When trigonal SrTh2SiBi2 (P-3m1, trigonal) is calculated with r2SCAN+rVV10, the mean E_vac for a set of vacancies is 2.93 eV.